First-principles data

With HSE06, we obtain for the (10-10) surface of Co2Ni2Cu [P-3m1] (8.5 Å film) (remark: doubtful) a WF of 3.92 eV.